Compound  Space group  System  Method  Remark  Result
tetragonal YAlO$_2$S  No. 99  (001) biaxial strain, ε = -2.4%  HSE06  -  strain normal to the (001) plane 1.657 %
orthorhombic KNp$_2$Te$_6$  No. 71  (001) biaxial strain, ε = +2%  r2SCAN+SOC  doubtful: the k-mesh, or the interpolation on it, may be too coarse  largest spin moment on one atom 3.323 μB